{"formula": "CNTaTi3", "sg": "Amm2", "xc": "MACE-MPA-0 (machine-learned potential)", "E_f [eV atom⁻¹]": -1.0}
{"formula": "CO2 (carbon dioxide)", "sg": "Pnma", "case": "started as Pna21", "xc": "rVV10", "E_f [eV atom⁻¹]": -1.4}
{"formula": "SrO4 (strontium superoxide)", "sg": "P2/m", "xc": "RPA@r2SCAN", "remark": "doubtful: a missing or small moment may come from starting with too little spin, or none", "E_f [eV atom⁻¹]": -1.0}
{"formula": "Ta2VW3", "sg": "P4/mmm", "xc": "HSE06", "E_f [eV atom⁻¹]": -0.1}
{"formula": "Cu2Ge3SiSr2", "sg": "Amm2", "xc": "LAK", "remark": "doubtful: it includes the strain energy of another functional's geometry", "E_f [eV atom⁻¹]": -0.3}
{"formula": "AlLa2Pd", "sg": "P4/mmm", "xc": "r2SCAN", "remark": "doubtful: it relaxed to a cell whose proportions differ from the given one's by over 8%", "E_f [eV atom⁻¹]": -0.5}
{"formula": "GaMo2Si", "sg": "P63/mmc", "xc": "MS-PBEl", "remark": "doubtful: it includes the strain energy of another functional's geometry", "E_f [eV atom⁻¹]": 0.2}
{"formula": "Au5BiS4", "sg": "P-1", "xc": "r2SCAN", "remark": "doubtful: it includes the strain energy of another functional's geometry", "E_f [eV atom⁻¹]": -0.1}
{"formula": "Mg4RhPdGe2", "sg": "P-6m2", "xc": "PBEsol", "E_f [eV atom⁻¹]": -0.5}
{"formula": "BrPbSbSr", "sg": "R3m", "xc": "MS0", "remark": "doubtful: it includes the strain energy of another functional's geometry", "E_f [eV atom⁻¹]": -1.1}
{"formula": "Ba2CdO6Se", "sg": "Fm-3m", "xc": "r2SCAN", "E_f [eV atom⁻¹]": -2.0}
{"formula": "In3Pd12Sn", "sg": "P4/mmm", "xc": "vdW-DF2", "remark": "doubtful: it includes the strain energy of another functional's geometry", "E_f [eV atom⁻¹]": -0.2}
{"formula": "GeHfNi", "sg": "P21/m", "xc": "PBEsol", "E_f [eV atom⁻¹]": -0.8}
{"formula": "Ba3O9W2", "sg": "R-3m", "xc": "vdW-DF-cx", "E_f [eV atom⁻¹]": -3.1}
{"formula": "Ca5S4Se", "sg": "C2/m", "xc": "r2SCAN", "E_f [eV atom⁻¹]": -2.4}
{"formula": "Ag4Ge3Sr", "sg": "P4/mmm", "xc": "optB88-vdW", "E_f [eV atom⁻¹]": -0.1}
{"formula": "Cu3Mo3Rh2", "sg": "R32", "xc": "vdW-DF2", "remark": "doubtful: it includes the strain energy of another functional's geometry", "E_f [eV atom⁻¹]": 0.2}
{"formula": "CaCu2GeS2Se2", "sg": "C2", "xc": "PBEsol", "E_f [eV atom⁻¹]": -0.7}
{"formula": "MgSn2S2Se", "sg": "I4mm", "xc": "PBEsol", "E_f [eV atom⁻¹]": -0.7}
{"formula": "Cu3Na3P2S6Se2", "sg": "P1", "xc": "PBEsol", "E_f [eV atom⁻¹]": -0.5}
{"formula": "MoZn2", "sg": "Cmcm", "xc": "N12", "E_f [eV atom⁻¹]": 0.1}
{"formula": "In2IrLa", "sg": "Cmcm", "xc": "TM", "remark": "doubtful: it includes the strain energy of another functional's geometry", "E_f [eV atom⁻¹]": -0.5}
{"formula": "Bi2LaLi2Na", "sg": "P-3m1", "xc": "optB86b-vdW", "E_f [eV atom⁻¹]": -0.7}
{"formula": "CrFeIr2", "sg": "P2/m", "xc": "LDA", "remark": "doubtful: it includes the strain energy of another functional's geometry", "E_f [eV atom⁻¹]": -0.2}
{"formula": "Mo2NZn", "sg": "P63/mmc", "xc": "PET-OMat-S (machine-learned potential)", "E_f [eV atom⁻¹]": -0.1}
{"formula": "In2Ir2MgNb3Ni", "sg": "Amm2", "xc": "rVV10", "remark": "doubtful: it includes the strain energy of another functional's geometry", "E_f [eV atom⁻¹]": -0.2}
{"formula": "Al3Ca3NbO14Si2", "sg": "P321", "xc": "HSE06", "remark": "doubtful: it includes the strain energy of another functional's geometry", "E_f [eV atom⁻¹]": -3.2}
{"formula": "AlLiPdSc", "sg": "I-4m2", "xc": "HSE06", "E_f [eV atom⁻¹]": -0.8}
{"formula": "La4Pd3Rh", "sg": "Cm", "case": "Cc order", "xc": "r2SCAN", "E_f [eV atom⁻¹]": -0.8}
{"formula": "AsHg2Na2P", "sg": "P-4m2", "xc": "r2SCAN", "E_f [eV atom⁻¹]": -0.3}
{"formula": "PtWTe4", "sg": "R-3m", "xc": "revTPSS", "remark": "doubtful: it includes the strain energy of another functional's geometry", "E_f [eV atom⁻¹]": 0.0}
{"formula": "Ba4ISbTe2", "sg": "I4/mmm", "xc": "vdW-DF-cx", "E_f [eV atom⁻¹]": -1.8}